First-principles data

crystal, symmetry, system, method, remark, substitution energy [eV]
Pd9V2Y, P4/mmm, "Au_Pd (site 2 of 4), 1 out of 18", r2SCAN+D3(BJ)-ATM, doubtful: it includes the strain energy of another functional's geometry, 0.02
Ge4SeSn2Te5, P3m1, "Bi_Sn (3-fold site), 1 out of 6", DFT-LDA, doubtful: it includes the strain energy of another functional's geometry, 0.66
copper(I) tetracyanoborate, P-43m, "Sb_Cu, 1 out of 4", r2SCAN+rVV10, -, 3.15
InNaSb, P1, "Te_Sb (8-fold site), 1 out of 12", DFT-LDA, doubtful: it includes the strain energy of another functional's geometry, -0.36